According to PBE, ordered SrHf0.5Zr0.5O3 in #87 (remark: doubtful: the cell and its end members may not have kept one structure) has an energy of mixing from SrZrO3 and SrHfO3 in the I4/mcm structure of 0.099 meV/atom.
According to RPBE, the (10-10) surface of MgCdSe2 in P63mc (11.2 Å film) has a calculated band gap of 1.39 eV.